First-principles data

* PtAgO2(1 1 0) surface (C2/m, monoclinic), 8.8 Å film: mBEEF VBM depth below vacuum 5.87 eV
* cubic double perovskite strontium aluminum niobate, Ru replacing Al, 1 in 4: DD-RSH-CAM calculated occupied-unoccupied gap 2.983 eV, total magnetic moment per cell 1 Bohr magnetons, largest local magnetic moment (spin contribution) 0.872 Bohr magnetons
* NiBiSe (P213), neutral Bi-on-Ni antisite, 24-atom cell: r2SCAN meta-GGA density of states within about 0.4 eV of the Fermi energy 0.417 states/eV per atom
* tungsten digermanide (WGe2) (I4/mmm, tetragonal), Ag replacing W, 1 in 9: r2SCAN meta-GGA density of states within about 0.4 eV of the Fermi energy 0.215 states/eV per atom
* La2NiCuO6, (11-20)-oriented film, about 11 Å thick, with N for the outermost O: r2SCAN meta-GGA (remark: doubtful) net magnetization 0.20 μ_B/atom
* In4Te2SeS (R3m, rhombohedral), Cl replacing Te (site 2 of 2), 1 in 8: r2SCAN+D3(BJ) substitutional energy -0.05 eV
* TaFePt2 (I4/mmm, tetragonal), neutral Ta-on-Pt antisite, 36-atom cell, from the pure elements: PET-OMat-S (machine-learned potential) formation energy 1.50 eV
* MnCo2Ga3 (P4/mmm), (110) surface, 3.9 Å film: PET-OMat-S (machine-learned potential) surface energy 1.41 J m⁻²